DFT results

compound  case  functional  remark  greatest force pulling the departing fragment back [eV/Å]  rise of the departing fragment at the greatest force [Å]
amorphous HfO2 with 6.7 OH per nm², then with OH replaced by F at 1.7 per nm²  recoil ejection of HfF from the surface, kick along the outward normal to the group HfF as a whole, which has 5 Hf-O bonds to the surface and whose Hf lies 3.22 Å below the highest atom, 1.19 nm² cell at 0 K, one trajectory after a recoil of 17.91 eV, the departing fragment being the kicked atoms with any ligands that hung on them, less any that have broken away  r2SCAN molecular dynamics  may be off, as the trajectory didn't conserve energy well; a learned potential made the glass  6.99  1.10